| Crystal | Case | Method | Remark | Result |
|---|---|---|---|---|
| non-crystalline InGaZnO4 formed by cooling at 270 kelvin per picosecond | O atom (bonded to 2 Ga and 1 Zn at 1.83 to 2.00 Å), undefected host, quenched structure no. 1 | r2SCAN meta-GGA | such values missed their lab check; a learned potential made the glass; the sign means little, as η is near 1 | C_Q(¹⁷O) -5.63 MHz; quadrupolar asymmetry parameter η_Q 0.92 |
| amorphous Ga-Zn oxide (Ga:Zn = 5:1) | O atom (bonded to 3 Ga; to 2 Ga and 1 Zn without the defect; 3.87 Å from the defect) at an O vacancy holding one H (charge +1; as H on metal; the missing O was bonded to 2 Ga and 1 Zn; nearest metals Ga at 1.9 Å, Ga at 2.0 Å, Ga at 3.2 Å, Ga at 3.3 Å and Zn at 3.5 Å) | r2SCAN meta-GGA | such values missed their lab check; a learned potential made the glass | C_Q(¹⁷O) 5.40 MHz; quadrupolar asymmetry parameter η_Q 0.85 |
| amorphous In-Ga-Zn-O (In:Ga:Zn = 2:1:1) | O atom (bonded to 1 In, 1 Ga and 1 Zn; 3.02 Å from the defect) at an O vacancy holding one H (charge +1; as H on metal; the missing O was bonded to 1 In, 1 Ga and 1 Zn; nearest metals Ga at 1.7 Å, Zn at 2.1 Å, In at 2.1 Å, In at 3.6 Å and In at 3.8 Å) | r2SCAN meta-GGA | such values missed their lab check; a learned potential made the glass | C_Q(¹⁷O) 5.94 MHz; quadrupolar asymmetry parameter η_Q 0.21 |
| amorphous In-Ga-Zn-O (In:Ga:Zn = 4:2:3) | O atom (bonded to 2 In and 1 Zn; 3.38 Å from the defect) at an O vacancy holding one H (charge -1; as H on metal; the missing O was bonded to 3 In; nearest metals In at 1.4 Å, In at 2.1 Å, In at 2.3 Å, Zn at 2.9 Å and Zn at 3.3 Å) | HSE06 on r2SCAN geometries | such values missed their lab check; a learned potential made the glass; it may ionize in a larger cell; metals trap two of the electrons, and in HSE06 such forms are almost never as stable as charge +1 | C_Q(¹⁷O) 5.09 MHz |
| amorphous In-Ga-Zn-O (In:Ga:Zn = 2:2:1) | O atom (bonded to 2 In and 1 Ga at 1.85 to 2.26 Å), undefected host, quenched structure no. 4 | r2SCAN meta-GGA | such values missed their lab check; a learned potential made the glass | C_Q(¹⁷O) 4.99 MHz; quadrupolar asymmetry parameter η_Q 0.61 |
| amorphous In-Ga-Zn oxide (In:Ga:Zn = 1:1:2) | O atom (bonded to 1 Ga and 2 Zn at 1.75 to 1.94 Å), defect-free, quenched sample 6 | r2SCAN meta-GGA | such values missed their lab check; a learned potential made the glass | C_Q(¹⁷O) 6.13 MHz; quadrupolar asymmetry parameter η_Q 0.83 |
| amorphous In-Ga-Zn oxide (In:Ga:Zn = 3:2:1) | O atom (bonded to 1 In, 1 Ga and 2 Zn; 3.61 Å from the defect) at interstitial H (charge -1; as H on metal; nearest metals Zn at 1.8 Å, In at 1.9 Å, Ga at 2.9 Å, Zn at 3.1 Å and In at 3.1 Å) | r2SCAN meta-GGA | such values missed their lab check; a learned potential made the glass; usually not the lowest form at this charge | C_Q(¹⁷O) -2.10 MHz; quadrupolar asymmetry parameter η_Q 0.09 |
| amorphous In-Ga-Zn-O (In:Ga:Zn = 4:1:1) | O atom (bonded to 1 In and 3 Zn at 1.93 to 2.16 Å), undefected host, quenched structure no. 1 | HSE06 on r2SCAN geometries | such values missed their lab check; a learned potential made the glass | C_Q(¹⁷O) 2.94 MHz |